Computed values

Within PBEsol+SOC, Ir2Si (Pnma) is found to have an energy below which phonons contribute half of the electrical resistivity at 77 K of 13 meV.